Simulation summary

Formula	Space group	Case	Method	Remark	net magnetic moment μ [μ_B/atom]
SrCuMnGe2	F222	F222 order	HSEsol	not the ground state	0.8